DFT results

- IGZO [No. 160], substitutional Mn impurity at the In site (Mn_In), ordered model, q = +1, spin moment 3 μB, without phonon-carrier scattering, n_def = 1×10²⁰ cm⁻³: HSE06 (partly with r2SCAN force constants) + T-matrix and Boltzmann transport (remark: the same calculation in r2SCAN missed its lab check on dopants that give free carriers; the defect's scattering is probably a little low; leaves out scattering by the defect's spin or reorientation; the change in the bonds probably reaches beyond the atoms calculated; the real, disordered material conducts heat much less well) mean phonon-defect scattering rate from the force-constant change alone (0.5 THz) 0.0078 ns⁻¹, mean phonon-defect scattering rate from the force-constant change alone (1 THz) 0.12 ns⁻¹, mean phonon-defect scattering rate from the force-constant change alone (1.5 THz) 0.71 ns⁻¹, mean phonon-defect scattering rate from the force-constant change alone (2 THz) 2.3 ns⁻¹, mean phonon-defect scattering rate from the force-constant change alone (3 THz) 47 ns⁻¹, mean phonon-defect scattering rate from the force-constant change alone (4 THz) 40 ns⁻¹
- 4H-carborundum, substitutional Sc impurity at the C site (Sc_C), 4H polytype, Sc on the hexagonal C site and relaxed off it, resembling an interstitial next to a vacancy, q = +3, 2 unpaired electrons, carrier scattering excluded, 1e20 defects/cm³: r2SCAN + T-matrix and Boltzmann transport (remark: this method missed its lab check on dopants that give free carriers; the defect's scattering is probably a little low; leaves out scattering by the defect's spin or reorientation) mean phonon-defect scattering rate from the force-constant change alone (2 THz) 0.84 ns⁻¹, mean phonon-defect scattering rate from the force-constant change alone (3 THz) 6.3 ns⁻¹, mean phonon-defect scattering rate from the force-constant change alone (4 THz) 49 ns⁻¹, mean phonon-defect scattering rate from the force-constant change alone (6 THz) 240 ns⁻¹, mean phonon-defect scattering rate from the force-constant change alone (8 THz) 180 ns⁻¹, mean phonon-defect scattering rate from the force-constant change alone (12 THz) 210 ns⁻¹